Computed values

transition-state theory on RPBE with r2SCAN+rVV10's prefactor run on single manganese adatom at an A-type step, with its square microfacet, on Ag(111) (remark: the same calculation in r2SCAN+rVV10 missed its lab check on barriers; the adatom is metastable, as it's lower once it enters or rearranges the surface) finished: single-path rate of adatom descent at the step via the hopping mechanism at 25 °C = 4.4e+06 s⁻¹, single-path rate of adatom descent at the step via the hopping mechanism at 100 °C = 6e+07 s⁻¹, single-path rate of adatom descent at the step via the hopping mechanism at 250 °C = 1.2e+09 s⁻¹, single-path rate of adatom descent at the step via the hopping mechanism at 400 °C = 6.1e+09 s⁻¹
r²SCAN run on amorphous In-Zn oxide (In:Zn = 2:1), O atom (bonded to 2 In and 2 Zn; 3.45 Å from the defect) at an O vacancy (charge +2; the missing O was bonded to 1 In and 3 Zn; nearest metals Zn at 1.9 Å, Zn at 2.3 Å, Zn at 2.4 Å, In at 2.5 Å and In at 3.3 Å) (remark: not checked against measurements; a learned potential made the glass; without the cell's charged background, about 0.2 eV higher per unit of positive charge; with the core hole its sign may differ) finished: O 1s binding energy shift without final-state effects, relative to the O average in the defect-free film = -0.24 eV, initial-state ΔBE(O 1s) vs. the same atom without the defect = -0.08 eV
r²SCAN run on monoclinic HfO2 in P2_1/c, interstitial Li atom paired with Ti on the Hf site, spin-polarized, total moment 1 μB at charge state 0 and 2 μB at charge state -1 (remark: the host also self-traps holes; such energies were too low in their lab check) finished: vertical emission energy for radiative hole capture at charge state -1 = 3.28 eV
LC-ωPBE-D3(BJ)/SMD//B3LYP-D4 run on Si-Si oxidation by H2SO5(aq) at SiHF-Si (edge of H-passivated Si10 cage, Si(100) cluster model), nonconcerted oxidation, 3 additional explicit H₂O, 1 M preformed etchant complex (remark: this method missed its lab check) finished: free energy of activation ΔG_act (25 °C, max. rise from reactants or any prior minimum) = 105.6 kJ mol⁻¹, log10 of the pseudo-first-order Eyring rate constant per bond in s⁻¹ at 25 °C and 1 mol/L preassociated etchant = -5.7
HISS run on β-Ga2O3 in C2/m, Cd on Ga's site, on the Ga site with 6 O neighbours at a mean 2.00 Å, net spin 2 μB at charge +1 and 1 μB at charge 0 (remark: from an extrapolated curve; such barriers missed their lab check, and real ones can be far lower) finished: height of the crossing point above the initial-state minimum in the configuration coordinate diagram, electron capture at q = +1 = 1.29 eV
LAK on r2SCAN geometries run on amorphous Ga-Zn oxide (Ga:Zn = 1:2), O atom (bonded to 4 Zn; 3.18 Å from the defect) at interstitial H (charge -1; as H on metal; nearest metals Ga at 1.7 Å, Zn at 1.7 Å, Ga at 2.6 Å, Zn at 2.9 Å and Zn at 3.3 Å) (remark: such values missed their lab check; a learned potential made the glass; usually not the lowest form at this charge) finished: oxygen-17 quadrupolar coupling C_Q = -1.30 MHz
HSE06 ΔSCF on r2SCAN geometries run on AlAs, Si on the Al site paired with Be on the Al site, charge 0, atom: Si with 4 As at 2.38 to 2.41 Å, part of the defect (remark: such values missed their lab check; one k-point can split like atoms by about 0.3 eV; the frozen core may make Si's shifts 10 to 20% too large) finished: ΔEB(Si 2p) relative to Si_Al (q = +1) = -0.37 eV
ωB97X-D3(BJ) run on homogeneous gas-phase protolytic reaction between InCl3 and CH3OH producing In(CH3O)Cl2 and HCl finished: entropy of reaction at 298 K and 1 bar = -0.5 J/(mol K)
r2SCAN ΔSCF on r2SCAN+rVV10 geometries run on bare Cu2O(111), surface O atom (bonded to 3 Cu, and to Si of the adsorbate; 0.3 Å above the adsorbate-free surface's top heavy atom) beside reacted Si2Cl6 (split into Cl4Si2 (on Cu and O) and 2 × Cl (on Cu)), coverage 0.81 per nm² (remark: its lab check passed, but had no case like this; another termination may be more stable; the surface is metastable, as it has a lower form; other products may be lower; less sure, as electrons probably drifted into a level that the hole pulls down) finished: EB(O 1s) (adsorbate-free surface E_vac = 0, calibrated to one experimental line) = 536.14 eV, O 1s binding energy shift relative to the substrate peak = 0.41 eV, screening component of the substrate-referenced oxygen 1s binding-energy shift = 0.64 eV
rev-vdW-DF2//r2SCAN+rVV10 run on HfF4(100) plus one HfF4 unit, reaction Hf* + 4 F* + 2 CO(g) → HfF4(CO)2(g) at the added Hf atom (originally bonded to 6 F), 1.52 nm² surface cell (remark: not checked against measurements) finished: overall ΔE per removed atom = 0.89 eV
LC-ωPBE-D3(BJ)/SMD//B3LYP-D4 run on cleavage of the Ga–P bond by HBr in water for the Ga(OH)2(H2O)-PH2 cluster model of GaP, 1 M pre-complexed etchant, +3 explicit H2O, new metal-ligand bond forms first (remark: this method missed its lab check; the vibrations don't confirm a saddle; includes the metal's uptake of water; the metal may hold too few waters) finished: Gibbs free energy of the first transition state (Ga-Br bond formation) relative to the separated reactants at 25 °C = -14.3 kJ mol⁻¹
rev-vdW-DF2 run on the reaction Ni(tmeda)Cl2* → Ni(tmeda)Cl* + Cl* on Al/Ni-terminated NiAl(110) precovered with 5.5 C2H5 per nm², 1.64 nm² cell, tmeda: tetramethylethylenediamine (remark: this method missed its lab check on clean surfaces' barriers; the layer has a lower arrangement that the search missed; the saddle has no imaginary mode on a rigid slab; the layer rearranges into a higher form than its reference, and a lower one may exist; the search may have missed a lower arrangement of the layer) finished: activation energy (Ea) relative to the adsorbed reactant state = 0.45 eV
HSE06 on r2SCAN+rVV10 geometries run on beryllium- and titanium-codoped wurtzite GaN, with 12.5% and 12.5% of cation sites occupied, respectively, σ = 0, Ga36Be6Ti6N48 SQS (one configuration), homogeneous P reversal, wurtzite → h-BN-like → inverted wurtzite finished: theoretical VBM–CBM gap (at the transition state) = 2.44 eV
LAK on r2SCAN geometries run on non-crystalline In–Ga–Zn oxide with [In]:[Ga]:[Zn] = 2:1:2, Zn atom (bonded to 5 O; 2.49 Å from the defect) at interstitial H (charge +1; as a hydroxyl; nearest metals Zn at 2.3 Å, Ga at 2.5 Å, Zn at 2.5 Å, In at 2.7 Å and Ga at 2.9 Å) (remark: such values missed their lab check; a learned potential made the glass) finished: ⁶⁷Zn NQCC (C_Q) = 28.4 MHz
harmonic transition-state theory on optB88-vdW//rev-vdW-DF2 run on the reaction AlH(CH3)2I* → AlH(CH3)I* + CH3* on Al/Cu-terminated θ-CuAl2(101) (remark: the same calculation in rev-vdW-DF2 missed its lab check on barriers; the surface itself rearranges; the barrier may be far too high, as the path may not begin at the reactant's lowest pose) finished: log10 of the reverse rate coefficient in s⁻¹ per surface site at 300 °C, for unit coverages of the reacting species = 4.6
r²SCAN run on oxygen-vacancy–hydrogen complex near the interface of an amorphous HfO2 film on amorphous Al2O3, 0.9 Å from interface 1 on the amorphous HfO2 side (remark: one site in one model; not checked against measurements) finished: energy gain on capture of a free H atom (positive if bound) without change of the charge state 0 = 2.39 eV
r2SCAN+rVV10 run on phosphosilicate glass with one P to eight Si (modelled as Si32P4O74), reaction P=O + H2 → P(H)-OH of one molecule with one P=O bond, at one 1.46 Å bond picked for a low transition state, with the attacked P bonded to 4 O, and the double bond's O to 1 P (remark: the glass is a bond-switching model) finished: zero-point vibrational energy correction for the pre-reactive complex with respect to the separated molecule and glass = 0.10 eV, ΔZPE of reaction (vs. free molecule + bare glass) = 0.27 eV
r2SCAN ΔSCF on r2SCAN+rVV10 geometries run on α-cristobalite SiO2(101) surface with 4.9 Si-CH3 groups per nm², surface Si atom (bonded to 3 O, and to O of the adsorbate; 2.3 Å below the adsorbate-free surface's top heavy atom) beside reacted RuO4 (turned into CH3O4Ru (with CH3 from the slab, on Si)), adsorbed at an areal density of 0.61/nm² (remark: its lab check passed, but had no case like this; other products may be lower) finished: EB(Si 2p3/2) (adsorbate-free surface E_vac = 0, calibrated to one experimental line) = 107.46 eV, Si 2p3/2 binding energy shift relative to the substrate peak = 0.00 eV, Si 2p3/2 CLS in the initial-state approximation, relative to the substrate peak = 0.13 eV, screening component of the substrate-referenced silicon 2p3/2 binding-energy shift = -0.13 eV
PBEsol ΔSCF on r2SCAN+rVV10 geometries run on hydroxylated bixbyite Y2O3(111), with 3.1 bridging OH per nm², F atom (in C5HF6O2; bonded to C; one of 6 alike) of reacted hexafluoroacetylacetone (enol) (split into C5HF6O2 (on Y) and H (on O)), coverage 0.52 per nm² (remark: not checked against measurements; other products may be lower) finished: core-level F 1s binding-energy shift relative to F bonded to C in gaseous Hhfac, a mean over 6 such atoms = -1.59 eV
RPBE//rev-vdW-DF2 run on Si2H6 adsorbed on Ir(211) precovered with 12.8 F per nm², 1.09 nm² cell (remark: the same calculation in rev-vdW-DF2 missed its lab check on clean surfaces; the layer rearranges into a higher form than its reference, and a lower one may exist; a pose with a barely broken bond is lower; an adsorbed state may be short-lived; it may split as it lands) finished: binding energy to the surface (negative if bound) = 0.77 eV
r2SCAN on r2SCAN+rVV10 geometries run on clean (110) surface of InAs, adsorbed product of the step H2S → SH* + H* (H2S dissociates at a bond to H), adsorbed at an areal density of 0.64/nm² (remark: the product may have lower forms) finished: vacuum level with the adsorbate relative to that of the adsorbate-free surface = 0.27 eV
LAK with a full core hole on r2SCAN geometries run on non-crystalline In–Ga–Zn oxide with [In]:[Ga]:[Zn] = 2:1:3, O atom (neighbours Zn at 1.94 Å (which has 4 O), Ga at 1.99 Å (5 O), Zn at 2.16 Å (5 O), In at 2.27 Å (6 O)), pristine structure from quench run 6, 1 eV line broadening, absolute energy scale set by the measured peak of ZnO (remark: not checked against measurements; a learned potential made the glass) finished: oxygen K-edge photoabsorption cross section at peak 1 of 2 = 1.00 Mb, σ_peak (O K-edge, 2nd of 2 peaks) = 0.85 Mb
ωB97M-V//ωB97X-D3(BJ) run on the gas-phase dissociative ionization e⁻ + SiCl3(NMe2) → SiCl3 + NMe2⁺ (rearranged) + 2 e⁻ (remark: not checked against measurements) finished: thermochemical threshold at 0 K = 9.97 eV
r2SCAN+rVV10 run on free-standing (110) slab of monoclinic (P21/c) Hf0.5Zr0.5O2 with 8 cation layers, interleaved Hf and Zr planes, top and bottom surfaces each with 1 HCl adsorbed per 38 Å² cell (remark: not checked against measurements) finished: diagonal component of the surface stress tensor along the 5.27 Å cell edge (tension positive) = -1.15 N/m, diagonal component of the surface stress tensor perpendicular to the 5.27 Å lattice vector (tension taken as positive) = 0.62 N/m, abs. shear surface stress (along the 5.27 Å cell axis) = 0.07 N/m